First-principles data

compound	case	method	remark	interlayer binding energy of the bilayer [J m-2]
ordered In$_{0.5}$Ga$_{0.5}$Te	freestanding sheet, double layer, interlayer rotation 180°, Te–Te eclipsed across the interface	r2SCAN+D4	-	0.116
ordered In$_{0.5}$Ga$_{0.5}$S	freestanding sheet, parallel bilayer, S-on-Ga stacking	PBE+D3	-	0.258
ordered GaTe$_{0.5}$Se$_{0.5}$	freestanding sheet, bilayer, 0° twist, Se at the hollow site	PBE+D3(BJ)	-	0.297
SnSe$_{2}$	freestanding sheet, bilayer, 0° twist, Se over deeper-lying Se	PET-MAD-S 1.6+D3(BJ) (machine-learned potential)	-	0.285
ZrSSe	freestanding sheet, double layer, interlayer rotation 180°, S–S eclipsed across the interface	PET-OMAD-S+D3(BJ) (machine-learned potential)	-	0.641
GaSe	sheet, two layers, turned 180°, Se over Ga	PET-OMat-S+D3(BJ) (machine-learned potential)	-	0.283
CdBr$_{2}$	freestanding sheet, parallel-stacked bilayer, Br on top of Br	rev-vdW-DF2	-	0.121
ordered AlSe$_{0.5}$S$_{0.5}$	freestanding sheet, double layer, interlayer rotation 180°, Se at the S top site	r2SCAN+D3(BJ)	-	0.157
ZrS$_{2}$	freestanding sheet, double layer, interlayer rotation 180°, S–S eclipsed across the interface	PET-OMat-S+D3(BJ) (machine-learned potential)	-	0.253
WTe$_{2}$	freestanding sheet, double layer, interlayer rotation 180°, Te at the W top site	rev-vdW-DF2	-	0.362
VSSe	freestanding sheet, double layer, interlayer rotation 180°, Se at the V top site	PBE+D3(BJ)	doubtful	0.610
Hf2N2IBr	sheet, two layers, parallel, I over Hf	PET-MAD-S 1.6+D3(BJ) (machine-learned potential)	-	0.328